Computed values

At the GGA-PBEsol level, Ba<sub>4</sub>Sn<sub>3</sub>Ge<sub>9</sub> [Cm] shows a lattice constant a of 11.25 Å, a length of lattice vector b of 11.16 Å, a unit cell dimension c of 8.479 Å, a ρ<sub>calc</sub> of 6.424 g/cm^3, an average nearest-neighbor distance ⟨d<sub>NN</sub>⟩ of 2.835 Å and a β angle of the conventional unit cell of 130.8 deg.